First-principles data

compound & space group & case & method & remark & result \\
\hline
tetragonal Mn₂FeCo & I4/mmm & (100) facet, 5.2 Å thin film & PBEsol & doubtful & magnetic moment 0.83 μB per atom \\
tetragonal SrCo₂Ga₂ & I4/mmm & (100) facet, 4.1 Å thin film & HSE06 & doubtful: it includes the strain energy of another functional's geometry & surface energy 0.48 J/m² \\
hexagonal HfZr₂ & P6/mmm & (101̄1) facet, 10.0 Å thin film & HSE12s+SOC & doubtful: it includes the strain energy of another functional's geometry & surface energy 2.00 J/m² \\
orthorhombic Al₂SSe₂ & Imm2 & (010) facet, 11.3 Å thin film & LDA & - & calculated smallest direct gap 2.152 eV \\
alpha-gadolinium sesquisulfide & - & - & PBEsol & - & largest spin moment on one atom 6.926 μB \\
monoclinic Na₂YScSe₄ & P2/m & neutral Y vacancy defect, periodic cell with 32 atoms & PBEsol & doubtful: the moment doesn't fit the electron count, so bands are partly filled on this k-mesh & calculated widest gap near the Fermi level 1.450 eV; calculated gap between filled and empty levels 0.000 eV \\
chalcopyrite BeSiAs₂ & - & - & GAM & - & volume 19.6 Å³ per atom \\
monoclinic MgZn₂Cd₃SeSTe₄ & Cm & - & MACE-MPA-0 (machine-learned potential) & - & transverse speed of sound in a polycrystal 1.737 km/s; elastic Debye temperature 184.8 K \\
Y6CSe3S2 & C2/m & (010) surface, 17.4 Å film & PBEsol & - & work function 2.86 eV \\
cubic NbRhCoGa & F4̄3m & (110) facet, 4.3 Å thin film & PBEsol & - & surface energy 1.92 J/m² \\
monoclinic HfSSe & C2/m & 2D slab, 5 monolayers & HISS & - & electron affinity 5.02 eV \\
Ca6PdBi2 & P-62m & - & r2SCAN & - & density of states within about 0.2 eV of the Fermi level 0.636 states/eV per atom \\
Li2Tl & Cmcm & Cd substituting for Tl, 1 in 12 & PBEsol & - & density of states within about 0.4 eV of the Fermi level 0.293 states/eV per atom \\
rhombohedral InSbSe₂ & R3̄m & (101̄0) facet, 7.2 Å thin film & LDA & - & electron affinity 4.43 eV \\
trigonal Zr₂Pd₄ZnAl & P3̄m1 & neutral Zn vacancy defect, supercell size: 72 atoms, reference: pure elements & PBEsol & - & formation energy 1.62 eV \\
monoclinic Pd₂InSb & P2₁/c & - & PBEsol & - & bulk modulus 114 GPa \\